Calculated properties

According to DFT (PBEsol), the (010) surface plane of InGa3AsSb3 (Cm, No. 8) (11.0 Å thick film) has a density of states within about 0.2 eV of the Fermi energy of 0.390 states/eV per atom.
At the MACE-MPA-0 (machine-learned potential) level, PdPt3Si4 (Pm, No. 6) shows a Voigt–Reuss–Hill shear modulus of 65.81 GPa, an E_VRH of 175.9 GPa, an ω_max(Γ) of the simulation cell of 362.2 cm⁻¹, an excess enthalpy over a mechanical mixture of Pnma PtSi and Pnma PdSi of -3.726 meV atom⁻¹, a Hill-averaged Poisson ratio of 0.336 and a v_L (polycrystal) of 4.908 km/s.
At the HISS level, the (100) surface plane of RbZnInAs2 (C2/m, No. 12) (20.2 Å thick film) shows a calculated VBM–CBM gap of 1.16 eV.
According to DFT-LDA, a Fe-on-Mn substitution in ScMnGe (P4/nmm, No. 129) (1-in-8 replacement) has a density of states within about 0.4 eV of the Fermi energy of 0.878 states/eV per atom, a spin polarization P close to the Fermi level of -9.66 %, a total spin magnetic moment of the cell of 15.25 μB and a largest local magnetic moment (spin contribution) of 1.972 μB.
At the HSE06 hybrid DFT level, the (100) surface plane of HfPdGa2 (Pnma, No. 62) (13.0 Å thick film) shows a calculated VBM–CBM gap of 0.00 eV.
According to r2SCAN meta-GGA, the (110) surface plane of Nb5Ru (P4/mmm, No. 123) (4.5 Å thick film) has a density of states within about 0.2 eV of the Fermi energy of 1.158 states/eV per atom.
According to DFT-LDA, the (001) surface plane of rock salt NpN (9.6 Å thick film) has a density of states within about 0.2 eV of the Fermi energy of 2.644 states/eV per atom and a spin polarization P close to the Fermi level of 81.55 %.
At the DFT (PBEsol) level, Te substituting for Sb (next to 4 Al) in GaAl3Sb4 (Amm2) (1 in 16) shows a ΔE_sub of 0.37 eV.
According to HSE06 hybrid DFT, a neutral Hg vacancy (site 1 of 2) in Cd3Hg3Zn2Se8 (Cmm2) (32-atom cell) has a calculated widest gap in the density of states around E_F of 1.055 eV and a calculated energy of the lowest unoccupied state relative to the highest occupied state of 0.000 eV.
According to HSE06 hybrid DFT, a neutral Cl monovacancy in Cs2UO2Cl4 (C2/m, No. 12) (36 atoms per supercell) has a calculated widest gap in the density of states around E_F of 2.373 eV, a calculated energy of the lowest unoccupied state relative to the highest occupied state of 0.689 eV, a total spin magnetic moment of the cell of 1 μB and a largest local magnetic moment (spin contribution) of 1.002 μB.
At the HSE06+D3 level, In4Se3S (Pm, No. 6) shows a calculated VBM–CBM gap of 1.36 eV.
At the TPSSh level, a neutral P monovacancy (site 1 of 2) in K2P3 (Fddd, No. 70) (40 atoms per supercell) shows a calculated energy of the lowest unoccupied state relative to the highest occupied state of 0.864 eV, a total spin magnetic moment of the cell of 1 μB and a largest local magnetic moment (spin contribution) of 0.150 μB.
At the r2SCAN-L level, an Au-on-Cu substitution in Ti2CuAl3 (P3m1, No. 156) (1-in-4 replacement) shows a density of states within about 0.4 eV of the Fermi energy of 0.690 states/eV per atom.
At the optB88-vdW level, a Sn-on-As substitution in Nb3AsTe3 (P63/m, No. 176) (1-in-6 replacement) shows a density of states within about 0.4 eV of the Fermi energy of 0.460 states/eV per atom.
According to GW (G₀W₀@r2SCAN), Si2S3Se (Cm) has a calculated widest gap in the density of states around E_F of 4.700 eV and a calculated energy of the lowest unoccupied state relative to the highest occupied state of 4.700 eV.
According to DFT (PBEsol), the (100) surface of TbTiSi (P4/nmm) (4.0 Å film) has a surface formation energy of 1.62 J/m².
At the r2SCAN+SOC level, the (100) surface plane of W5Ag2 (C2/m, No. 12) (9.2 Å thick film) shows a density of states within about 0.2 eV of the Fermi energy of 0.584 states/eV per atom.
At the PET-OMat-S (machine-learned potential) level, Co3RhCu4Al8 (Imm2) shows a Voigt–Reuss–Hill shear modulus of 76.94 GPa, an E_VRH of 196.0 GPa, an ω_max(Γ) of the simulation cell of 505.3 cm⁻¹, an excess enthalpy over a mechanical mixture of Cmme RhCuAl2 and Cmme CoCuAl2 of 3.152 meV atom⁻¹, a Hill-averaged Poisson ratio of 0.273 and a v_L (polycrystal) of 6.368 km/s.
According to PET-OMat-S (machine-learned potential), the (100) surface plane of Mn3Ni (I4/mmm, No. 139) (7.0 Å thick film) has a surface formation energy of 2.41 J/m².
According to HSE12s, Sr2MnO3F (P4/nmm, No. 129) (remark: not the ground state; doubtful) has a calculated VBM–CBM gap of 1.82 eV.
At the MS-B86bl level, the (110) surface plane of AuNiSb (F-43m, No. 216) (10.6 Å thick film) shows a work function Φ of 4.72 eV.
According to r2SCAN+D3(BJ)+SOC, the (110) surface plane of Zr2Ta2Rh (I4/mmm, No. 139) (4.7 Å thick film) has a surface formation energy of 2.40 J/m².
According to HSE06 hybrid DFT, Ag substituting for Co (next to 8 Fe and 4 Pt) in Fe6Co3Pt4Ni3 (Cmmm) (1 in 6) (remark: doubtful: the cells may be in different spin or electronic states, so their differences needn't come from the stated change) has a density of states within about 0.4 eV of the Fermi energy of 0.281 states/eV per atom, a spin polarization P close to the Fermi level of -42.85 % and a total spin magnetic moment of the cell of 57.34 μB.
At the PET-MAD-S 1.6 (machine-learned potential) level, Ca5AuZn4 (P4/mmm) shows a volume of 24.2 Å^3/atom.
At the DFT (PBEsol) level, Cd4Hg2S3Te3 (Cm, No. 8) shows a volume of 29.4 Å^3/atom.
At the rMS-RPBEl level, a (110) slab of InP (ca. 10 Å thick, outermost phosphorus exchanged for arsenic) shows a calculated VBM–CBM gap of 1.07 eV.
At the HSE06 hybrid DFT level, W3ReS4Se4 (Pmm2, No. 25) shows a density of states within about 0.4 eV of the Fermi energy of 0.104 states/eV per atom, a spin polarization P close to the Fermi level of 20.89 % and a largest local magnetic moment (spin contribution) of 0.453 μB.
At the DFT (PBEsol) level, La3ZnCd2Ga9 (F222) (remark: doubtful: it relaxed to a cell whose proportions differ from the given one's by over 8%) shows a density of states within about 0.4 eV of the Fermi energy of 0.334 states/eV per atom and an excess enthalpy over a mechanical mixture of I-4m2 LaZnGa3 and I-4m2 LaCdGa3 of 0.821 meV atom⁻¹.
According to r2SCAN meta-GGA, Ti2CoNiSi2 (Pmc21, No. 26) has a calculated VBM–CBM gap of 0.00 eV.
According to DFT (PBEsol), the (11-20) surface plane of Ga3Al2P2Sb3 (R3m, No. 160) (8.3 Å thick film) has an electron affinity (EA) of 4.19 eV.
At the PET-OMat-S (machine-learned potential) level, the (100) surface plane of CrP (I41md, No. 109) (7.5 Å thick film) shows a surface formation energy of 2.28 J/m².
According to r2SCAN+D3(BJ)-ATM, As substituting for Zn in ZnWO4 (P2/c) (1 in 4) has a total spin magnetic moment of the cell of 1 μB and a largest local magnetic moment (spin contribution) of 0.223 μB.